Simulation summary

At the r2SCAN+U level, rhombohedral NiTi(PO4)2 (R3, #146) shows a formation energy per atom of -2.5 eV atom⁻¹. At the r2SCAN+rVV10 level, orthorhombic RbTaMoSe2S2 (Pmm2, #25) shows a formation energy per atom of -1.2 eV atom⁻¹.